DFT results

Al₂As₂Ga₂InN₃ (space group Cm); DFT (r2SCAN); N(E) within ~0.2 eV of EF 0.036 states/eV per atom
InO₄Sn (space group I4̄m2), -3.6% equibiaxial strain in (110), other strain components zero; r2SCAN+rVV10; N(E) within ~0.2 eV of EF 0.937 states/eV per atom